When Li2HfN2 (space group P-3m1) is calculated with GW (G0W0 from PBE), the calculated band-gap energy is 2.79 eV.

We ran DFT (PBEsol) on NbMo2 (space group Cmcm) and found that its calculated band-gap energy is 0.00 eV.

We ran HSE12s+SOC on Y4AgGa (space group P4/mmm) and found that its calculated band-gap energy is 0.00 eV.

We ran HSE06 hybrid DFT on Hf2VSi2Ge (space group Cmmm) (lattice parameters set to Ti2VSi2Ge values) and found that its calculated band-gap energy is 0.00 eV.

We ran r2SCAN meta-GGA on VFe2 (space group I4/mmm) (remark: doubtful) and found that its calculated band-gap energy is 0.00 eV.

When CdInAsS (space group R3m) (ε_[0001] = +0.75%, uniaxial) is calculated with r2SCAN meta-GGA, the calculated band-gap energy is 0.48 eV.

We ran TPSS on CsK3S2 (space group P-4m2) and found that its calculated band-gap energy is 2.39 eV.

When Ca2CuO4 (space group I4/mmm) (lattice parameters set to Sr2CuO4 values) is calculated with HSE06 hybrid DFT, the calculated band-gap energy is 0.00 eV.